DFT results

crystal  space group  system  theory  remark  result
free-standing wurtzite (P6_3mc) AlN(0001) slab with 2 cation layers  -  2×2 cell, with 3 × (OH⁻ added on the positive face and H⁺ added on the negative face) per 33 Å² cell, faces named by its polarization as cut  PBEsol on r2SCAN+rVV10 geometries  not checked against measurements; the film left that phase as it relaxed, and what it became depends on the search; the phase may yet survive in DFT  slab energy in excess of the bulk crystal and free H2O at 0 K, divided by the total area of both surfaces -0.205 J/m^2; relative energy (bulk P63mc wurtzite plus free H2O at 0 K set to zero) -106.6 meV per cation
aqueous reaction HF + H16Si10 (SMILES [SiH2]1[SiH]2[SiH2][SiH]3[SiH2][SiH]1[SiH2][SiH]([SiH2]2)[SiH2]3) → H15FSi10 (SMILES F[Si]12[SiH2][SiH]3[SiH2][SiH]([SiH2][SiH]([SiH2]3)[SiH2]1)[SiH2]2) + H2  -  undissociated molecules at 1 mol/L in pure water, no explicit solvent  PBE0-D3(BJ)/SMD//B3LYP-D4  checked against only a few measurements; the continuum hydrates HF too weakly  Gibbs free energy change for the reaction at 25 °C -60.0 kJ mol⁻¹
a-SiO2 slab with 4.1 surface OH per nm²  -  reaction O-[C3H9Si]* + Ru(EtCp)2 → O-Ru(EtCp)* + [C3H9Si]EtCp (Ru(EtCp)2 = bis(ethylcyclopentadienyl)ruthenium) at a full inhibitor layer of hexamethyldisilazane (bound by SiMe3(NHSiMe3) + H* → SiC3H9* + SiC3H11N; 2.8 per nm²), less one molecule per cell,, 1.45 nm² cell  optB88-vdW//r2SCAN+rVV10  not checked against measurements; one patch of a glass that a learned potential made; the separated products may be too high; the slab has a lower form  ΔE, separated reactants → separated products 3.32 eV
the reaction CH3CH(CH3)OH* → CH3CH(CH3)O* + H* on Ni(111)  -  -  r2SCAN+rVV10//rev-vdW-DF2  the same calculation in rev-vdW-DF2 missed its lab check  forward activation barrier from the adsorbed reactant 0.76 eV; transition-state energy referenced to the vapour-phase reactant -0.14 eV
polar o-HfO2 with 3.12% of the cations replaced by Ba and 1.56% of the O sites left vacant as compensation  -  stress-free, one quasi-random Hf31BaO63 cell, single domain, axis 1 the long one and 3 along the polarization as counted from fluorite  DFT-PBEsol  not checked against measurements  stiffness coefficient C44 88 GPa; stiffness coefficient C55 85 GPa; stiffness coefficient C66 119 GPa
reaction LuCl2(g) → LuCl(g) + Cl(g)  -  -  r2SCAN-D4//ωB97X-D3(BJ)  not checked against measurements  BDE at 0 K 4.86 eV
ScNiP  Pnma, no. 62  r2SCAN structure, axes b < a < c  HSE06 + Boltzmann transport with a constant relaxation time  the same calculation in r2SCAN missed its lab check on Hall coefficients for a constant mean free path; its Fermi surface is small, so slight doping could change this greatly; this method found a gap on its coarse mesh, which may be false; the mean Hall coefficient's sign depends on the scattering that is assumed; so anisotropic that a polycrystal's value can lie far from the mean  low-field ordinary Hall constant at 295 K for a field applied along the a direction (positive if hole-like) -681 ×10⁻¹⁰ m³/C; low-field ordinary Hall constant at 295 K for a field applied along the b direction (positive if hole-like) 325 ×10⁻¹⁰ m³/C; weak-field ordinary Hall constant at 295 K for a c-axis field (positive if hole-like) 1180 ×10⁻¹⁰ m³/C; directionally averaged low-field Hall coefficient R0 at T = 295 K 275 ×10⁻¹⁰ m³/C
reaction [MoO2(H3SiO4)(OH)(H2O)2] ⇌ [MoO3(H3SiO4)]⁻ + 2 H2O + H⁺ in aqueous solution  -  ligand, in any protonation state: silicate  PBE0-D3(BJ)/SMD//B3LYP-D4 with no outer waters and a literature proton hydration energy  the same calculation in ωB97M-V/SMD missed its lab check; the method's mean absolute error on like measurements is 4.1 log units  dissociation constant (pKa, 25 °C) -3.1